Simulation summary

At the PBE+D3(BJ) level, SnPbSi$_{2}$CGe$_{3}$ (Pm) shows a density of states within about 0.4 eV of the Fermi level of 0.151 states/eV per atom.
At the DFT (PBE) level, IrCu$_{2}$ (P$\bar{3}$m1) (under -1.5% of biaxial strain in the (0001) plane ({111} on the underlying cubic axes)) shows a density of states within about 0.4 eV of the Fermi level of 0.667 states/eV per atom.
At the DFT-LDA level, TiVGe$_{2}$Si$_{2}$(100) surface (C2) (6.3 Å film) shows a work function of 4.50 eV.
According to DFT (PBE), a Ge$_\text{Al}$ center (site 1 of 2) in ScAl$_{3}$ (P4/mmm) (under -1.5% of biaxial strain in the (001) plane, 16.7% Ge) has a density of states within about 0.4 eV of the Fermi level of 0.422 states/eV per atom.
According to PET-MAD-S 1.6 (machine-learned potential), Al$_{6}$SbP$_{2}$As$_{3}$ (P31m) has a longitudinal speed of sound in a polycrystal of 5.964 km/s, a transverse speed of sound in a polycrystal of 3.416 km/s and an elastic Debye temperature of 396.8 K.
According to MACE-MPA-0+D3(BJ) (machine-learned potential), ordered Ga$_{0.2}$Al$_{0.8}$As(100) surface (I$\bar{4}$) (4.5 Å film) has a surface energy of 1.33 J/m2.
According to DFT (PBEsol), a neutral V$_\text{P}$ center (site 1 of 3) in ordered In$_{0.6}$Al$_{0.4}$P (Imm2) (30-atom cell, from the pure elements) has a formation energy of 2.86 eV.
According to r2SCAN meta-GGA, a Sb$_\text{Sn}$ center in Nb$_{2}$CSn MAX phase (25% Sb) has a density of states within about 0.4 eV of the Fermi level of 0.469 states/eV per atom.